short-circuited CoSi2(001)/Hf0.5Zr0.5O2(001)/CoSi2(001) capacitor with a ferroelectric Pca2_1 film and Si-terminated electrodes, 8 cation planes thick, ordered alloy, fluorite-type CoSi2 strained to fit the film, abrupt single-domain model, polarization counted from cubic fluorite, with 1/2 N added for each outermost cation at its top interface, polarized toward the top interface, at the interface that the polarization points toward; r2SCAN+rVV10 (remark: not checked against measurements; the electrode is strained by up to 5.1%; the film reconstructed here); interfacial Zr–Si contact density (Zr in the film, Si in the electrode): 15.1 per nm²; shortest contact distance between film Zr and electrode Si atoms: 2.86 Å; mean contact distance d(Zr_film–Si_electrode): 3.17 Å; interfacial Hf–Si contact density (Hf in the film, Si in the electrode): 11.4 per nm²; shortest contact distance between film Hf and electrode Si atoms: 3.27 Å; mean contact distance d(Hf_film–Si_electrode): 3.32 Å